Relaxed structures from a DFT study of B on Ga's site next to Be on Ga's site in GaN (P63mc)

They can include metastable forms and reference structures, such as a clean host or a free molecule. Learned potentials proposed many of the starting structures, and made any amorphous part.

A periodic cell (BBeGa148N150, charge -1), relaxed in DD-r2SCAN (18.4% exact exchange):
300
Lattice="15.8551 0 0 -7.9275 13.7309 0 0 0 15.4707" pbc="T T T"
Ga 6.34 1.815 -0.001
Ga 9.526 7.332 -0.001
N -1.582 10.067 1.676
N 0 1.832 1.944
N 3.174 1.829 1.941
N 6.341 1.83 1.944
N 9.508 1.829 1.942
N 12.682 1.832 1.943
N -1.587 4.576 1.94
N 1.583 4.582 1.938
N 4.755 4.578 1.944
N 7.926 4.578 1.944
N 11.098 4.581 1.942
N -3.168 7.326 1.934
N -0.008 7.329 1.917
N 3.169 7.324 1.938
N 6.34 7.323 1.944
N 9.513 7.324 1.944
N -4.751 10.073 1.936
N 1.576 10.073 1.917
N 4.751 10.069 1.938
N 7.93 10.068 1.941
N -6.343 12.816 1.943
N -3.171 12.809 1.936
N -0.002 12.811 1.934
N 3.171 12.816 1.94
N 6.341 12.815 1.944
Ga -3.132 9.175 2.496
Ga -0.032 9.172 2.49
Ga -1.584 11.856 2.496
Ga 1.586 0.916 2.575
Ga 4.759 0.906 2.569
Ga 7.923 0.905 2.57
Ga 11.096 0.913 2.574
Ga 14.268 0.916 2.575
Ga -0.001 3.666 2.573
Ga 3.167 3.663 2.57
Ga 6.34 3.66 2.576
Ga 9.513 3.661 2.572
Ga 12.684 3.664 2.574
Ga -1.581 6.412 2.56
Ga 1.572 6.42 2.556
Ga 4.75 6.411 2.574
Ga 7.927 6.41 2.576
Ga 11.105 6.416 2.57
Ga 3.153 9.159 2.556
Ga 6.338 9.156 2.57
Ga 9.522 9.156 2.569
Ga -4.756 11.899 2.571
Ga 1.584 11.893 2.56
Ga 4.752 11.898 2.573
Ga 7.927 11.899 2.575
N 1.585 0.915 4.523
N 4.757 0.912 4.517
N 7.925 0.912 4.517
N 11.097 0.915 4.522
N 14.269 0.916 4.522
N -0.001 3.663 4.521
N 3.168 3.661 4.52
N 6.34 3.661 4.523
N 9.513 3.661 4.521
N 12.684 3.663 4.522
N -1.586 6.407 4.507
N 1.582 6.411 4.508
N 4.753 6.409 4.522
N 7.927 6.409 4.523
N 11.1 6.411 4.517
N -3.156 9.163 4.466
N -0.016 9.163 4.463
N 3.166 9.155 4.508
N 6.341 9.156 4.52
N 9.516 9.155 4.517
N -4.758 11.901 4.515
N -1.586 11.883 4.466
N 1.586 11.901 4.507
N 4.754 11.9 4.521
N 7.928 11.9 4.523
Ga -3.165 7.335 5.133
Ga -0.004 7.335 5.128
Ga -4.743 10.066 5.135
Ga -1.584 10.068 5.137
Ga 1.573 10.067 5.128
Ga -3.162 12.805 5.135
Ga -0.008 12.804 5.133
Ga 0 1.833 5.156
Ga 3.173 1.83 5.155
Ga 6.341 1.827 5.154
Ga 9.51 1.828 5.154
Ga 12.682 1.832 5.156
Ga -1.586 4.583 5.155
Ga 1.583 4.584 5.153
Ga 4.753 4.578 5.155
Ga 7.927 4.577 5.156
Ga 11.099 4.581 5.154
Ga 3.163 7.327 5.151
Ga 6.339 7.325 5.155
Ga 9.515 7.325 5.154
Ga 4.749 10.067 5.153
Ga 7.929 10.068 5.155
Ga -6.34 12.814 5.157
Ga 3.165 12.812 5.155
Ga 6.34 12.814 5.156
N 0 1.832 7.102
N 3.173 1.83 7.102
N 6.341 1.828 7.102
N 9.51 1.83 7.101
N 12.682 1.832 7.103
N -1.586 4.584 7.102
N 1.584 4.582 7.101
N 4.755 4.577 7.102
N 7.927 4.577 7.102
N 11.098 4.58 7.101
N -3.168 7.329 7.085
N -0.002 7.327 7.075
N 3.165 7.326 7.1
N 6.34 7.324 7.102
N 9.514 7.325 7.102
N -4.75 10.067 7.087
N -1.586 10.069 7.079
N 1.58 10.069 7.075
N 4.751 10.067 7.101
N 7.929 10.068 7.103
N -6.339 12.813 7.104
N -3.166 12.811 7.087
N -0.004 12.81 7.085
N 3.165 12.812 7.102
N 6.341 12.814 7.102
Ga 1.586 0.915 7.737
Ga 4.757 0.906 7.736
Ga 7.926 0.905 7.734
Ga 11.096 0.912 7.737
Ga 14.269 0.916 7.736
Ga 0 3.666 7.737
Ga 3.167 3.664 7.738
Ga 6.34 3.66 7.736
Ga 9.513 3.661 7.737
Ga 12.685 3.665 7.737
Ga -1.58 6.421 7.739
Ga 1.574 6.417 7.741
Ga 4.75 6.411 7.735
Ga 7.928 6.41 7.736
Ga 11.106 6.414 7.734
Ga -3.164 9.156 7.735
Ga 0 9.153 7.724
Ga 3.156 9.159 7.741
Ga 6.338 9.156 7.738
Ga 9.521 9.157 7.736
Ga -4.748 11.895 7.735
Ga -1.584 11.892 7.735
Ga 1.577 11.889 7.739
Ga 4.752 11.898 7.737
Ga 7.928 11.899 7.737
N 0.001 9.153 9.647
N 1.586 0.914 9.682
N 4.757 0.904 9.686
N 7.926 0.906 9.682
N 11.096 0.912 9.683
N 14.269 0.915 9.681
N -0.001 3.664 9.681
N 3.166 3.662 9.685
N 6.34 3.66 9.681
N 9.513 3.661 9.683
N 12.685 3.665 9.683
N -1.579 6.422 9.688
N 1.57 6.419 9.687
N 4.752 6.41 9.68
N 7.928 6.41 9.681
N 11.105 6.413 9.682
N -3.16 9.157 9.675
N 3.153 9.161 9.687
N 6.339 9.157 9.685
N 9.523 9.159 9.686
N -4.748 11.895 9.685
N -1.583 11.889 9.675
N 1.576 11.887 9.688
N 4.753 11.899 9.681
N 7.929 11.899 9.682
Ga 0 1.834 10.315
Ga 3.174 1.829 10.319
Ga 6.342 1.825 10.316
Ga 9.509 1.826 10.317
Ga 12.682 1.832 10.316
Ga -1.583 4.592 10.317
Ga 1.58 4.591 10.322
Ga 4.753 4.579 10.316
Ga 7.926 4.577 10.316
Ga 11.1 4.582 10.317
Ga -3.164 7.337 10.331
Ga 3.161 7.328 10.319
Ga 6.338 7.324 10.316
Ga 9.517 7.325 10.316
Ga -4.734 10.063 10.334
Ga -1.56 10.054 10.342
Ga 4.741 10.066 10.322
Ga 7.931 10.067 10.319
Ga -6.336 12.811 10.314
Ga -3.154 12.799 10.334
Ga -0.009 12.802 10.331
Ga 3.159 12.806 10.317
Ga 6.339 12.813 10.315
Ga -0.004 7.364 10.374
Ga 1.548 10.052 10.374
N 0.001 1.834 12.261
N 3.18 1.827 12.266
N 6.342 1.828 12.261
N 9.505 1.827 12.264
N 12.68 1.833 12.261
N -1.582 4.599 12.26
N 1.579 4.603 12.267
N 4.755 4.579 12.26
N 7.926 4.578 12.261
N 11.098 4.585 12.264
N -3.168 7.346 12.278
N 3.166 7.326 12.258
N 6.339 7.323 12.26
N 9.515 7.324 12.261
N -0.01 7.45 12.312
N -1.483 10.01 12.253
N 1.47 10.014 12.312
N -4.709 10.054 12.285
N 4.73 10.061 12.267
N 7.935 10.063 12.266
N -6.333 12.81 12.259
N -3.134 12.781 12.285
N -0.018 12.801 12.278
N 3.154 12.801 12.26
N 6.339 12.812 12.261
Ga 1.588 0.914 12.892
Ga 4.769 0.889 12.896
Ga 7.92 0.894 12.897
Ga 11.091 0.903 12.891
Ga 14.268 0.916 12.892
Ga -0.001 3.675 12.89
Ga 3.162 3.671 12.892
Ga 6.338 3.658 12.892
Ga 9.514 3.661 12.894
Ga 12.69 3.674 12.891
Ga 4.743 6.415 12.892
Ga 7.928 6.412 12.892
Ga 11.113 6.424 12.897
Ga -1.554 6.457 12.888
Ga 1.541 6.47 12.891
Ga -3.055 9.18 12.938
Be -0.065 9.191 12.885
Ga 3.095 9.161 12.891
Ga 6.329 9.156 12.892
Ga 9.541 9.156 12.896
Ga -1.551 11.786 12.938
Ga 1.558 11.848 12.888
Ga -4.741 11.891 12.894
Ga 4.744 11.894 12.89
Ga 7.93 11.898 12.892
N 1.587 0.913 14.836
N 4.773 0.865 14.843
N 7.908 0.869 14.843
N 11.095 0.913 14.836
N 14.269 0.915 14.838
N -0.002 3.665 14.835
N 3.164 3.662 14.839
N 6.339 3.654 14.839
N 9.515 3.66 14.84
N 12.684 3.666 14.836
N -1.589 6.409 14.83
N 4.746 6.414 14.838
N 7.932 6.413 14.839
N 11.129 6.447 14.843
N 1.545 6.453 14.84
N 3.111 9.165 14.84
N 6.338 9.159 14.839
N 9.564 9.164 14.843
N -4.756 11.9 14.834
N 1.582 11.902 14.83
N 4.752 11.9 14.835
N 7.93 11.9 14.836
N -2.945 9.282 14.918
N -0.249 9.297 14.853
N -1.584 11.64 14.918
Ga -0.06 7.434 15.422
B -1.555 10.051 15.434
Ga 1.459 10.066 15.422
Ga 0.002 1.835 15.467
Ga 3.182 1.816 15.464
Ga 9.501 1.813 15.466
Ga 12.679 1.833 15.466
Ga -1.584 4.592 15.464
Ga 1.571 4.608 15.46
Ga 4.751 4.579 15.468
Ga 7.926 4.577 15.469
Ga 11.108 4.596 15.466
Ga 3.147 7.337 15.462
Ga 6.337 7.326 15.468
Ga -3.118 7.386 15.463
Ga -4.67 10.079 15.464
Ga 4.722 10.066 15.46
Ga 7.946 10.067 15.464
Ga -3.136 12.735 15.464
Ga -0.028 12.738 15.463
Ga -6.336 12.811 15.468
Ga 3.158 12.807 15.464
Ga 6.339 12.811 15.467

A periodic cell (BBeGa148N150, net moment 1 μB), relaxed in r2SCAN:
300
Lattice="15.919 0 0 -7.9595 13.7863 0 0 0 15.5531" pbc="T T T"
Ga 6.364 1.824 0.001
Ga 7.958 4.596 -0.001
Ga -3.138 7.42 0.001
Ga -0.063 7.387 0.006
Ga 9.561 7.362 0.001
Ga -4.707 10.126 0.001
B -1.641 10.138 0.048
Ga 1.53 10.146 0.006
Ga -3.164 12.799 0.001
Ga -0.035 12.793 0.001
Ga -6.369 12.867 0
N -1.617 10.124 1.719
N 3.183 1.838 1.949
N 9.546 1.837 1.949
N 12.731 1.84 1.95
N -1.596 4.598 1.947
N 1.588 4.603 1.945
N 11.141 4.601 1.949
N -3.182 7.357 1.949
N 3.179 7.355 1.948
N 4.767 10.109 1.945
N 7.959 10.11 1.949
N -0.003 12.863 1.949
N 3.18 12.869 1.947
N -0.002 1.841 1.951
N 6.364 1.838 1.953
N 4.773 4.597 1.951
N 7.956 4.597 1.953
N -0.01 7.356 1.957
N 6.365 7.353 1.951
N 9.549 7.355 1.953
N -4.778 10.115 1.95
N 1.584 10.116 1.957
N -6.372 12.87 1.954
N -3.19 12.866 1.95
N 6.364 12.867 1.951
Ga -3.173 9.203 2.535
Ga -0.036 9.211 2.533
Ga -1.598 11.932 2.535
Ga 1.59 0.921 2.591
Ga 4.773 0.917 2.588
Ga 7.954 0.917 2.587
Ga 11.14 0.92 2.588
Ga 14.324 0.921 2.589
Ga -0.003 3.68 2.587
Ga 3.18 3.678 2.585
Ga 6.365 3.677 2.591
Ga 9.55 3.677 2.587
Ga 12.732 3.678 2.588
Ga -1.6 6.43 2.592
Ga 1.588 6.439 2.587
Ga 4.772 6.435 2.589
Ga 7.958 6.435 2.591
Ga 11.142 6.439 2.587
Ga 3.177 9.191 2.587
Ga 6.364 9.193 2.585
Ga 9.551 9.193 2.588
Ga 4.771 11.948 2.587
Ga 7.956 11.949 2.591
Ga -4.782 11.951 2.591
Ga 1.591 11.956 2.592
N 1.591 0.92 4.546
N 4.775 0.917 4.542
N 7.956 0.917 4.541
N 11.141 0.919 4.543
N 14.325 0.92 4.544
N -0.002 3.678 4.542
N 3.181 3.676 4.541
N 6.366 3.676 4.546
N 9.551 3.676 4.543
N 12.734 3.678 4.543
N -1.596 6.432 4.54
N 1.589 6.437 4.539
N 4.773 6.435 4.543
N 7.959 6.435 4.546
N 11.143 6.437 4.541
N -3.174 9.2 4.501
N -0.019 9.201 4.498
N 3.179 9.191 4.539
N 6.366 9.193 4.541
N 9.552 9.192 4.542
N -4.779 11.95 4.542
N -1.595 11.934 4.501
N 4.773 11.949 4.542
N 7.958 11.948 4.546
N 1.591 11.952 4.54
Ga -0.001 1.839 5.183
Ga 3.184 1.838 5.185
Ga 6.365 1.837 5.184
Ga 9.548 1.837 5.183
Ga 12.733 1.839 5.184
Ga -1.594 4.596 5.185
Ga 1.59 4.597 5.182
Ga 4.773 4.595 5.183
Ga 7.958 4.596 5.184
Ga 11.142 4.598 5.183
Ga -3.184 7.362 5.168
Ga -0.005 7.361 5.162
Ga 3.181 7.354 5.181
Ga 6.366 7.354 5.183
Ga 9.551 7.355 5.184
Ga -4.77 10.11 5.17
Ga -1.596 10.112 5.174
Ga 1.582 10.11 5.162
Ga 4.773 10.111 5.182
Ga 7.96 10.11 5.185
Ga -6.369 12.868 5.187
Ga -3.181 12.862 5.17
Ga -0.008 12.862 5.168
Ga 3.182 12.868 5.185
Ga 6.366 12.867 5.183
N 0 1.838 7.138
N 3.186 1.836 7.14
N 6.367 1.835 7.14
N 9.549 1.837 7.139
N 12.734 1.839 7.138
N -1.592 4.598 7.139
N 1.592 4.596 7.136
N 4.775 4.595 7.138
N 7.959 4.595 7.139
N 11.143 4.598 7.139
N -3.183 7.358 7.125
N -0.001 7.354 7.117
N 3.182 7.353 7.135
N 6.368 7.354 7.138
N 9.553 7.355 7.14
N -4.77 10.109 7.128
N -1.593 10.11 7.122
N 1.59 10.11 7.117
N 4.775 10.109 7.136
N 7.962 10.108 7.14
N -6.364 12.865 7.142
N -3.18 12.863 7.128
N -0.005 12.863 7.125
N 3.181 12.866 7.139
N 6.367 12.866 7.138
Ga 1.593 0.918 7.779
Ga 4.776 0.912 7.781
Ga 7.958 0.913 7.778
Ga 11.142 0.918 7.779
Ga 14.327 0.919 7.777
Ga 0 3.677 7.778
Ga 3.183 3.675 7.779
Ga 6.367 3.675 7.778
Ga 9.551 3.676 7.779
Ga 12.735 3.678 7.779
Ga -1.592 6.44 7.772
Ga 1.588 6.436 7.77
Ga 4.775 6.434 7.775
Ga 7.961 6.435 7.778
Ga 11.148 6.437 7.778
Ga -3.181 9.192 7.774
Ga 0 9.19 7.758
Ga 3.18 9.193 7.77
Ga 6.368 9.192 7.779
Ga 9.558 9.194 7.781
Ga -4.77 11.944 7.78
Ga -1.592 11.945 7.774
Ga 1.586 11.945 7.772
Ga 4.775 11.947 7.778
Ga 7.96 11.947 7.779
N 1.594 0.917 9.733
N 4.778 0.905 9.739
N 7.959 0.909 9.735
N 11.142 0.917 9.733
N 14.327 0.919 9.731
N 0.001 3.678 9.731
N 3.183 3.674 9.735
N 6.368 3.673 9.732
N 9.553 3.675 9.734
N 12.736 3.678 9.733
N -1.592 6.441 9.73
N 1.589 6.435 9.726
N 4.776 6.433 9.729
N 7.963 6.435 9.732
N 11.152 6.439 9.735
N -3.175 9.192 9.726
N 0.004 9.188 9.698
N 3.181 9.192 9.726
N 6.369 9.192 9.735
N 9.564 9.195 9.739
N -4.766 11.942 9.74
N -1.589 11.939 9.726
N 1.586 11.944 9.73
N 4.775 11.946 9.731
N 7.962 11.947 9.733
Ga 0.001 1.839 10.37
Ga 3.188 1.833 10.375
Ga 6.368 1.833 10.373
Ga 9.548 1.835 10.373
Ga 12.735 1.838 10.371
Ga -1.59 4.602 10.369
Ga 1.592 4.6 10.374
Ga 4.776 4.595 10.371
Ga 7.96 4.595 10.371
Ga 11.145 4.599 10.373
Ga -3.179 7.365 10.385
Ga 0.002 7.361 10.369
Ga 3.183 7.353 10.366
Ga 6.368 7.352 10.371
Ga 9.556 7.354 10.373
Ga -4.755 10.104 10.393
Ga -1.579 10.102 10.366
Ga 1.585 10.104 10.369
Ga 4.771 10.107 10.374
Ga 7.966 10.108 10.375
Ga -6.361 12.863 10.37
Ga -3.169 12.852 10.393
Ga -0.009 12.857 10.385
Ga 3.179 12.862 10.369
Ga 6.367 12.866 10.37
N 0.002 1.842 12.324
N 3.194 1.831 12.331
N 6.369 1.832 12.326
N 9.543 1.832 12.328
N 12.731 1.84 12.325
N -1.584 4.625 12.323
N 1.586 4.624 12.329
N 4.776 4.596 12.324
N 7.959 4.595 12.325
N 11.145 4.605 12.328
N -3.175 7.38 12.345
N 3.182 7.353 12.318
N 6.367 7.352 12.324
N 9.558 7.354 12.326
N 0.002 7.485 12.334
N -1.452 10.029 12.315
N 1.478 10.041 12.334
N 4.747 10.1 12.329
N 7.971 10.104 12.331
N -0.019 12.845 12.345
N 3.162 12.845 12.323
N -6.357 12.861 12.324
N 6.365 12.863 12.324
N -4.713 10.093 12.356
N -3.138 12.821 12.356
Be 0.007 9.186 12.508
Ga -1.559 6.488 12.945
Ga 1.558 6.492 12.949
Ga 3.116 9.19 12.949
Ga 1.561 11.892 12.945
Ga 1.595 0.917 12.961
Ga 4.79 0.89 12.966
Ga 7.953 0.897 12.967
Ga 11.135 0.906 12.957
Ga 14.326 0.92 12.96
Ga 0 3.688 12.958
Ga 3.179 3.683 12.959
Ga 6.366 3.672 12.961
Ga 9.553 3.675 12.962
Ga 12.742 3.689 12.957
Ga 4.769 6.437 12.959
Ga 7.963 6.437 12.961
Ga 11.158 6.45 12.967
Ga -3.058 9.215 13.013
Ga 6.359 9.191 12.959
Ga 9.584 9.192 12.966
Ga -1.551 11.827 13.013
Ga -4.761 11.939 12.967
Ga 4.765 11.942 12.958
Ga 7.963 11.946 12.961
N 1.591 0.919 14.914
N 4.79 0.872 14.92
N 7.937 0.868 14.922
N 11.137 0.917 14.911
N 14.324 0.92 14.914
N -0.004 3.683 14.911
N 3.176 3.679 14.915
N 6.364 3.669 14.916
N 9.552 3.676 14.917
N 12.733 3.682 14.911
N -1.597 6.441 14.9
N 4.761 6.442 14.915
N 7.964 6.44 14.916
N 1.545 6.486 14.912
N 11.176 6.478 14.922
N 3.115 9.205 14.912
N 6.361 9.196 14.915
N 9.599 9.201 14.92
N 1.582 11.948 14.9
N 4.767 11.948 14.911
N 7.959 11.949 14.914
N -4.781 11.951 14.915
N -2.958 9.337 15.015
N -1.605 11.679 15.015
N -0.285 9.355 15.271
Ga -0.001 1.843 15.55
Ga 3.191 1.825 15.548
Ga 9.537 1.822 15.549
Ga 12.729 1.841 15.548
Ga -1.597 4.604 15.544
Ga 1.579 4.619 15.543
Ga 11.15 4.615 15.549
Ga 3.162 7.365 15.549
Ga 4.749 10.109 15.543
Ga 7.974 10.11 15.548
Ga 3.174 12.866 15.544
Ga 6.363 12.865 15.55
Ga 4.771 4.598 15.551
Ga 6.363 7.355 15.551

A periodic cell (BBeGa148N150, charge -1), relaxed in r2SCAN:
300
Lattice="15.919 0 0 -7.9595 13.7863 0 0 0 15.5531" pbc="T T T"
Ga 6.366 1.822 0
Ga 7.958 4.596 -0.001
Ga 9.565 7.362 0
Ga -6.361 12.863 -0.002
N -1.587 10.107 1.679
N 3.187 1.836 1.95
N -1.593 4.595 1.95
N 1.589 4.6 1.947
N -3.181 7.356 1.944
N -0.008 7.359 1.927
N 3.181 7.354 1.948
N -4.77 10.113 1.945
N 1.582 10.113 1.927
N 4.77 10.109 1.947
N 7.963 10.108 1.95
N -3.184 12.86 1.945
N -0.001 12.863 1.944
N 3.183 12.868 1.95
N 0 1.839 1.953
N 6.366 1.838 1.953
N 9.547 1.836 1.951
N 12.733 1.839 1.952
N 4.775 4.597 1.953
N 7.958 4.596 1.954
N 11.143 4.6 1.951
N 6.366 7.353 1.953
N 9.551 7.354 1.953
N -6.368 12.867 1.953
N 6.367 12.866 1.953
Ga -3.144 9.212 2.511
Ga -0.032 9.209 2.505
Ga -1.59 11.902 2.511
Ga 1.593 0.919 2.59
Ga 4.778 0.909 2.584
Ga 7.955 0.909 2.584
Ga 11.141 0.917 2.589
Ga 14.326 0.919 2.589
Ga -0.001 3.68 2.587
Ga 3.179 3.678 2.585
Ga 6.365 3.675 2.591
Ga 9.551 3.676 2.587
Ga 12.736 3.679 2.589
Ga -1.587 6.439 2.574
Ga 1.579 6.446 2.571
Ga 4.769 6.437 2.589
Ga 7.959 6.436 2.591
Ga 11.15 6.442 2.584
Ga 3.166 9.196 2.571
Ga 6.364 9.193 2.585
Ga 9.561 9.193 2.584
Ga -4.775 11.947 2.585
Ga 1.59 11.941 2.574
Ga 4.772 11.946 2.587
Ga 7.959 11.947 2.59
N 1.592 0.919 4.545
N 4.776 0.915 4.54
N 7.957 0.915 4.54
N 11.142 0.918 4.545
N 14.326 0.919 4.545
N -0.001 3.678 4.544
N 3.181 3.676 4.543
N 6.366 3.676 4.546
N 9.551 3.676 4.544
N 12.735 3.677 4.545
N -1.593 6.433 4.531
N 1.588 6.437 4.532
N 4.772 6.435 4.545
N 7.959 6.435 4.546
N 11.145 6.437 4.54
N -3.169 9.2 4.489
N -0.016 9.2 4.486
N 3.179 9.192 4.532
N 6.366 9.193 4.543
N 9.554 9.192 4.54
N -4.777 11.949 4.538
N -1.592 11.93 4.489
N 1.592 11.949 4.531
N 4.774 11.948 4.544
N 7.959 11.948 4.545
Ga 0 1.84 5.184
Ga 3.186 1.837 5.183
Ga 6.367 1.835 5.182
Ga 9.548 1.835 5.183
Ga 12.733 1.839 5.184
Ga -1.592 4.602 5.183
Ga 1.59 4.603 5.181
Ga 4.772 4.596 5.183
Ga 7.959 4.596 5.184
Ga 11.144 4.599 5.183
Ga -3.178 7.365 5.162
Ga -0.005 7.364 5.157
Ga 3.176 7.357 5.179
Ga 6.365 7.355 5.183
Ga 9.554 7.355 5.182
Ga -4.762 10.107 5.163
Ga -1.591 10.109 5.166
Ga 1.579 10.108 5.157
Ga 4.768 10.108 5.181
Ga 7.961 10.109 5.183
Ga -6.365 12.866 5.185
Ga -3.175 12.857 5.163
Ga -0.008 12.855 5.162
Ga 3.178 12.864 5.183
Ga 6.365 12.866 5.184
N 0 1.839 7.139
N 3.186 1.838 7.139
N 6.367 1.836 7.138
N 9.548 1.837 7.138
N 12.733 1.839 7.139
N -1.592 4.602 7.139
N 1.591 4.601 7.138
N 4.774 4.596 7.138
N 7.959 4.596 7.139
N 11.143 4.598 7.138
N -3.181 7.359 7.122
N -0.002 7.357 7.113
N 3.178 7.356 7.137
N 6.366 7.354 7.138
N 9.553 7.354 7.138
N -4.769 10.108 7.123
N -1.592 10.11 7.117
N 1.587 10.109 7.113
N 4.77 10.108 7.138
N 7.961 10.108 7.139
N -6.364 12.865 7.14
N -3.179 12.862 7.123
N -0.004 12.861 7.122
N 3.177 12.864 7.139
N 6.366 12.866 7.139
Ga 1.593 0.919 7.779
Ga 4.776 0.91 7.778
Ga 7.958 0.909 7.776
Ga 11.14 0.916 7.779
Ga 14.326 0.919 7.778
Ga -0.001 3.681 7.779
Ga 3.18 3.678 7.78
Ga 6.365 3.675 7.778
Ga 9.551 3.676 7.779
Ga 12.736 3.68 7.779
Ga -1.587 6.446 7.782
Ga 1.58 6.443 7.784
Ga 4.769 6.437 7.777
Ga 7.959 6.436 7.778
Ga 11.151 6.44 7.776
Ga -3.176 9.193 7.777
Ga 0 9.19 7.768
Ga 3.169 9.196 7.784
Ga 6.364 9.193 7.78
Ga 9.559 9.194 7.778
Ga -4.767 11.943 7.777
Ga -1.59 11.94 7.777
Ga 1.583 11.937 7.782
Ga 4.771 11.946 7.779
Ga 7.96 11.947 7.779
N 1.593 0.918 9.733
N 4.776 0.908 9.736
N 7.958 0.91 9.732
N 11.141 0.916 9.733
N 14.327 0.919 9.732
N -0.001 3.679 9.732
N 3.179 3.677 9.735
N 6.366 3.675 9.732
N 9.552 3.676 9.734
N 12.737 3.679 9.733
N -1.585 6.448 9.739
N 1.576 6.445 9.739
N 4.771 6.436 9.73
N 7.96 6.436 9.732
N 11.15 6.439 9.732
N -3.173 9.194 9.726
N 0.001 9.19 9.699
N 3.166 9.198 9.739
N 6.364 9.194 9.735
N 9.561 9.196 9.736
N -4.768 11.943 9.736
N -1.59 11.937 9.726
N 1.582 11.935 9.739
N 4.773 11.947 9.732
N 7.96 11.947 9.733
Ga 0 1.841 10.371
Ga 3.187 1.836 10.375
Ga 6.367 1.833 10.372
Ga 9.547 1.834 10.373
Ga 12.733 1.839 10.372
Ga -1.59 4.61 10.373
Ga 1.587 4.61 10.378
Ga 4.772 4.598 10.372
Ga 7.958 4.596 10.372
Ga 11.145 4.601 10.373
Ga -3.177 7.367 10.387
Ga -0.004 7.393 10.432
Ga 3.174 7.358 10.375
Ga 6.364 7.354 10.372
Ga 9.556 7.355 10.372
Ga -4.753 10.103 10.39
Ga -1.566 10.095 10.399
Ga 1.555 10.093 10.432
Ga 4.76 10.107 10.378
Ga 7.963 10.108 10.375
Ga -6.361 12.863 10.37
Ga -3.167 12.85 10.39
Ga -0.009 12.854 10.387
Ga 3.172 12.857 10.373
Ga 6.365 12.865 10.371
N 0.001 1.842 12.325
N 3.192 1.834 12.33
N 6.368 1.835 12.325
N 9.544 1.834 12.328
N 12.731 1.84 12.326
N -1.589 4.618 12.324
N 1.585 4.622 12.331
N 4.774 4.598 12.325
N 7.958 4.596 12.325
N 11.143 4.604 12.328
N -3.18 7.376 12.343
N 3.178 7.356 12.322
N 6.365 7.353 12.325
N 9.554 7.354 12.325
N -1.485 10.048 12.319
N -4.728 10.095 12.349
N 4.749 10.102 12.331
N 7.967 10.104 12.33
N -3.147 12.833 12.349
N -6.359 12.862 12.323
N -0.018 12.852 12.342
N 3.166 12.853 12.324
N 6.365 12.864 12.325
N -0.01 7.486 12.379
N 1.471 10.052 12.379
Ga 1.595 0.917 12.961
Ga 4.788 0.893 12.965
Ga 7.952 0.897 12.966
Ga 11.136 0.907 12.96
Ga 14.326 0.92 12.962
Ga -0.001 3.69 12.959
Ga 3.175 3.686 12.962
Ga 6.364 3.673 12.962
Ga 9.552 3.676 12.963
Ga 12.742 3.689 12.96
Ga 4.761 6.441 12.961
Ga 7.96 6.438 12.962
Ga -1.56 6.484 12.957
Ga 1.546 6.497 12.96
Ga 11.158 6.45 12.966
Ga -3.068 9.218 13.007
Be -0.065 9.228 12.954
Ga 3.106 9.198 12.96
Ga 6.354 9.193 12.962
Ga 9.58 9.193 12.965
Ga -1.557 11.833 13.007
Ga -4.761 11.939 12.963
Ga 1.564 11.895 12.957
Ga 4.763 11.942 12.959
Ga 7.962 11.946 12.961
N 1.593 0.916 14.914
N 4.793 0.868 14.92
N 7.94 0.872 14.921
N 11.14 0.916 14.914
N 14.327 0.919 14.916
N -0.002 3.68 14.913
N 3.177 3.677 14.917
N 6.365 3.669 14.917
N 9.553 3.675 14.918
N 12.736 3.68 14.914
N -1.595 6.435 14.908
N 4.765 6.44 14.916
N 7.964 6.439 14.917
N 1.551 6.48 14.918
N 11.174 6.474 14.921
N 3.123 9.203 14.918
N 6.363 9.196 14.917
N 9.603 9.201 14.92
N -0.253 9.336 14.926
N -4.775 11.947 14.911
N 1.589 11.95 14.908
N 4.771 11.948 14.913
N 7.962 11.948 14.914
N -2.953 9.322 14.997
N -1.59 11.682 14.997
Ga 3.194 1.823 15.548
Ga 9.539 1.82 15.549
Ga 12.73 1.841 15.549
Ga -1.591 4.611 15.547
Ga 1.577 4.627 15.543
Ga 11.153 4.615 15.549
Ga -3.13 7.416 15.546
Ga 3.16 7.366 15.545
Ga -0.061 7.465 15.505
Ga -4.687 10.119 15.547
B -1.56 10.091 15.513
Ga 1.464 10.106 15.505
Ga 4.74 10.107 15.543
Ga 7.978 10.108 15.548
Ga -3.148 12.786 15.547
Ga -0.029 12.788 15.546
Ga 3.171 12.858 15.547
Ga 0.002 1.843 15.55
Ga 4.77 4.598 15.551
Ga 6.362 7.356 15.551
Ga 6.364 12.863 15.55
